Simulation summary

At the ωB97M-V/C-PCM//B3LYP-D4 with no outer waters and a literature proton hydration energy level, [Ni(HO2)(H2O2)(O2)(H2O)3](aq) + e⁻ ⇌ [Ni(HO2)3(H2O)3]⁻(aq) (ligand, in any protonation state: peroxide) (remark: the same calculation in ωB97M-V/SMD missed its lab check; a ligand is largely a radical, so the oxidation state is only formal) shows an E° vs SHE of 0.05 V.

At the PBE0-D3(BJ)/SMD//B3LYP-D4 with no outer waters and a literature proton hydration energy level, the aqueous half-reaction [VOF3(OH)(H2O)]⁻ + e⁻ ⇌ [VOF3(OH)]²⁻ + H2O (remark: the same calculation in ωB97M-V/SMD missed its lab check; the method's mean absolute error on like measurements is 0.38 V) shows an E° vs SHE of 0.40 V.

According to ωB97M-V/SMD//B3LYP-D4 with no outer waters and a literature proton hydration energy, the aqueous reduction [Te(OH)6] + 2 e⁻ → [TeO3]²⁻ + 3 H2O (remark: this method missed its lab check; the method's mean absolute error on like measurements is 0.49 V) has an E° vs SHE of 0.31 V.

At the ωB97M-V/SMD//B3LYP-D4 with no outer waters and a literature proton hydration energy level, the one-electron aqueous reduction converting [WO2F2(OH)(H2O)]⁻ into [WOF2(OH)3]²⁻ (remark: this method missed its lab check; the method's mean absolute error on like measurements is 0.49 V) shows an E° vs SHE of -1.01 V.

According to LC-ωPBE-D3(BJ)/SMD//B3LYP-D4 with no outer waters, the aqueous half-reaction [TiO2Cl(OH)]²⁻ + H2O + H⁺ + e⁻ ⇌ [TiCl(OH)4]²⁻ (remark: the same calculation in ωB97M-V/SMD missed its lab check; the method's mean absolute error on like measurements is 0.44 V) has an E° vs SHE of -0.05 V.

According to LC-ωPBE-D3(BJ)/SMD//B3LYP-D4 with no outer waters, the electrode reaction [VOCl2(OH)(H2O)]⁻ + H2O + H⁺ + e⁻ ⇄ [VCl2(OH)2(H2O)2]⁻ (aqueous) (remark: the same calculation in ωB97M-V/SMD missed its lab check; the method's mean absolute error on like measurements is 0.44 V) has an E° vs SHE of 0.27 V.

According to ωB97M-V/SMD//B3LYP-D4 with 12 explicit outer waters, the aqueous half-reaction [Cu(C2H3O3)(H2O)4]⁺ + e⁻ ⇌ [Cu(C2H3O3)(H2O)] + 3 H2O (ligand, in any protonation state: glycolate) (remark: the method's mean absolute error on like measurements is 0.19 V) has an E° vs SHE of -0.08 V.

According to PBE0-D3(BJ)/SMD//B3LYP-D4 with 12 explicit outer waters, the aqueous half-reaction [Co(C10H12N2O8)]⁻ + H2O + e⁻ ⇌ [Co(C10H12N2O8)(H2O)]²⁻ (ligand, in any protonation state: ethylenediaminetetraacetate) (remark: the method's mean absolute error on like measurements is 0.19 V) has an E° vs SHE of 0.74 V.

At the r2SCAN-D4/SMD//B3LYP-D4 with 12 explicit outer waters level, the aqueous reduction [PtCl(OH)3(H2O)2] + 2 e⁻ → [PtCl(OH)3]²⁻ + 2 H2O (remark: the method's mean absolute error on like measurements is 0.30 V) shows an E° vs SHE of 0.32 V.

At the PBE0-D3(BJ)/SMD//B3LYP-D4 with 12 explicit outer waters level, the one-electron reduction of aqueous [CuF3(H2O)3] to [CuF3(H2O)3]⁻ (remark: the method's mean absolute error on like measurements is 0.19 V) shows an E° vs SHE of 2.75 V.

At the PBE0-D3(BJ)/SMD//B3LYP-D4 with no outer waters and a literature proton hydration energy level, the one-electron reduction of aqueous [Co(C5H7O2)(H2O)4]²⁺ to [Co(C5H7O2)(H2O)4]⁺ (ligand, in any protonation state: acetylacetonate) (remark: the same calculation in ωB97M-V/SMD missed its lab check; the method's mean absolute error on like measurements is 0.38 V) shows an E° vs SHE of 1.88 V.

According to ωB97M-V/SMD//B3LYP-D4 with no outer waters and a literature proton hydration energy, the aqueous reduction [Cu(NH2OH)3(H2O)3]²⁺ + e⁻ → [Cu(NH2OH)3]⁺ + 3 H2O (ligand, in any protonation state: hydroxylamine) (remark: this method missed its lab check; the method's mean absolute error on like measurements is 0.49 V) has an E° vs SHE of 0.66 V.